Calculated properties

| Crystal | Space group | Case | Functional | Remark | Result | measured |
|---|---|---|---|---|---|---|
| monoclinic RhBi2(010) surface | P2_1/c | thickness t = 10.2 Å | HSE06 | - | calculated band gap 0.00 eV | bulk RhBi2 (phase not stated): band gap 0 eV (a metal, no gap) |
| monoclinic In5GaTeSe5 | Cm | 2D slab, number of layers: 1 | PBEsol+D3(BJ) | doubtful | electron affinity 4.39 eV | - |
| La5Pt2 | C2/c | - | PBEsol | - | density of states within about 0.4 eV of the Fermi level 1.159 states/eV per atom | - |
| orthorhombic WSSe | Pnnm | - | HSE06+D3 | - | onset of strong absorption (10 per μm) 2.464 eV; reflectance at 589 nm 33.03 %; refractive index at 589 nm 3.703; extinction coefficient at 589 nm 0.001; refractive index at 193 nm 2.657; extinction coefficient at 193 nm 1.948 | - |
| tetragonal ZrRuAu2 | P4/mmm | neutral Zr_{Ru} center, supercell of 32 atoms | PBEsol | doubtful | density of states within about 0.4 eV of the Fermi level 0.405 states/eV per atom | - |
| orthorhombic Ir4NbSn7 | Amm2 | intermediate pair configuration | revTPSS | - | density of states within about 0.4 eV of the Fermi level 0.388 states/eV per atom | - |
| trigonal Ca3Au4Zn2In2 | P-3m1 | neutral Zn_{i} center, 33-atom supercell, referenced to the pure elements | AM05 | doubtful: it includes the strain energy of another functional's geometry | formation energy -0.21 eV | - |
| cubic TiAuAl(110) surface | F-43m | thickness t = 8.5 Å | LDA | doubtful: it includes the strain energy of another functional's geometry | surface energy 2.18 J/m2 | - |
| tetragonal SrIr2SnSb(100) surface | P4/nmm | thickness t = 6.6 Å | PBEsol | - | density of states within about 0.2 eV of the Fermi level 0.602 states/eV per atom | - |
| rhombohedral Ga4BAs3Sb2(11-20) surface | R3m | thickness t = 4.0 Å | r2SCAN | - | surface energy 0.50 J/m2 | - |
| tetragonal Ti2NbCo | P4/mmm | - | LDA | - | density of states within about 0.2 eV of the Fermi level 1.075 states/eV per atom; mean Fermi velocity 2.753 10⁵ m/s | - |
| tetragonal Y2Ni4GeAs3 | P-4m2 | neutral Ni_{As} center (4-fold site), supercell of 30 atoms | r2SCAN | - | mean outward shift of the defect site's first shell of neighbours 0.064 Å; largest shift of a host atom 0.193 Å | - |
| tetragonal SrRuCoAs2 | I-4m2 | neutral Ru_{Co} center, 25-atom supercell, referenced to the pure elements | rev-vdW-DF2 | doubtful: it includes the strain energy of another functional's geometry | formation energy 0.05 eV | - |
| orthorhombic Ta2Ni2GeSi(010) surface | Pmc2_1 | thickness t = 14.1 Å | r2SCAN | - | work function 4.32 eV | - |
| Hf2SiAsTe2 | P-4m2 | - | r2SCAN | - | calculated band gap 0.00 eV | - |
| Hf3Pd2NiGaAl2 | - | (010) thin film, thickness ≈ 12 Å, indexed as {10-10} in the underlying hexagonal cell | MGGAC | - | density of states within about 0.2 eV of the Fermi level 0.556 states/eV per atom | - |
| orthorhombic Co2C | Pnnm | - | PBEsol+DMFT | - | largest lasting moment of a d shell in the paramagnet 0.197 μB; largest instantaneous moment of a d shell 1.446 μB; mass enhancement of the quasiparticles 1.496 | - |
| rhombohedral Ti3Mo3PtAl | R3 | Cd_{Al} center, site fraction 1/4 | r2SCAN | - | density of states within about 0.4 eV of the Fermi level 0.851 states/eV per atom | - |
| monoclinic BaSe3 | Pc | Sb_{Se} center (site 3 of 3), site fraction 1/24 | LDA | doubtful: it includes the strain energy of another functional's geometry | substitution energy 0.66 eV | - |
| trigonal Ba3InSb2O9 | P-3m1 | neutral V_{O} center (next to 1 In and 1 Sb), supercell of 45 atoms | mBEEF | - | density of states within about 0.4 eV of the Fermi level 0.061 states/eV per atom | - |
| tetragonal Ca4Sb2S | I-42d | neutral H_{i} center, 28-atom supercell, referenced to the pure elements | PET-OMAD-S (machine-learned potential) | - | formation energy 0.24 eV | - |
| BaMgAu | P-6m2 | neutral Au-on-Mg antisite, 24-atom cell | r2SCAN+D4 | - | density of states within about 0.4 eV of the Fermi level 0.687 states/eV per atom | - |
| tetragonal Ba3ZnN2O | P4/mmm | Se_{N} center, site fraction 1/8 | LDA | - | calculated widest gap near the Fermi level 0.394 eV; calculated gap between filled and empty levels 0.000 eV | - |
| monoclinic Fr2Tl3I5 | C2/m | neutral V_{Tl} center (5-fold site), supercell of 30 atoms | TM | - | calculated widest gap near the Fermi level 2.831 eV; calculated gap between filled and empty levels 0.000 eV | - |
| fluorite-type CoSi2 | Fm-3m | Ge_{Co} center, site fraction 1/8 | r2SCAN+rVV10 | - | substitution energy 2.53 eV | - |
| hexagonal Hf4C2SiGe(11-20) surface | P-6m2 | thickness t = 8.1 Å | HSE06 | - | density of states within about 0.2 eV of the Fermi level 0.370 states/eV per atom | - |
| hexagonal HCoOCl | P6_3mc | Fe_{Co} center, doped with 25% iron | M05-2X | doubtful: the cells may be in different spin or electronic states, so their differences needn't come from the stated change | calculated widest gap near the Fermi level 3.273 eV; calculated gap between filled and empty levels 0.000 eV | - |
| NiTeS | - | neutral V_{S} center in a sheet, 36-atom supercell, referenced to the pure elements | LDA | doubtful: it includes the strain energy of another functional's geometry | formation energy 0.71 eV | - |
| hexagonal Ti6RuAlC4 | P-6m2 | neutral Ru_{Ti} center (site 1 of 3), 48-atom supercell, referenced to the pure elements | PET-OMAD-S (machine-learned potential) | - | formation energy 1.22 eV | - |
| monoclinic CsHgFCl2(010) surface | P2_1/m | thickness t = 6.7 Å | HSE06 | doubtful: it includes the strain energy of another functional's geometry | surface energy 0.08 J/m2 | - |
| monoclinic MoV3Se8 | Pm | neutral v_{V} center (site 1 of 3), 24-atom supercell, referenced to the pure elements | r2SCAN | doubtful: it includes the strain energy of another functional's geometry | formation energy 4.26 eV | - |
| monoclinic Nb2TeSeS2 | Pm | - | PET-MAD-S 1.6 (machine-learned potential) | doubtful: it includes the strain energy of another functional's geometry | formation energy -0.98 eV/atom | - |